First-principles data

[HSE06@PBE] Cd₂ZnS₂Se [No. 44]: calculated minimum direct band gap = 2.103 eV
[optB88-vdW] Sb₂SeTe₂ [No. 160], two-dimensional structure, 3-layer: energy of cleavage = 0.5 J m⁻²
[HSE06] SiCO₄ [No. 20], C-site B, 1 in every 4 substituted: calculated largest energy gap near the Fermi level = 7.577 eV, calculated highest occupied to lowest unoccupied eigenvalue gap = 0.674 eV, net spin magnetisation per cell = 0.988 Bohr magnetons, highest spin moment of any atom = 0.200 Bohr magnetons
[PBE] SnGeSiN₄ [No. 11] (remark: doubtful: it includes the strain energy of another functional's geometry): E_form = -0.2 eV atom⁻¹
[r2SCAN+D3(BJ)] BiBr₃ [No. 12], two-dimensional structure, 1 ML: mean distance to the closest neighbouring atom = 2.879 Å, thickness between the outermost atoms = 3.333 Å, cell length a = 7.175 Å
[PBEsol] BN, two-dimensional structure: ionization potential (IP) = 5.9 eV
[PBEsol] GaAl4PSb4 [R3m] (remark: without LO-TO splitting): highest optical phonon frequency at Γ = 414 cm-1
[PBEsol] PbFBr [P4/nmm], (100) surface, 6.2 Å film: surface energy σ = 0.3 J m⁻²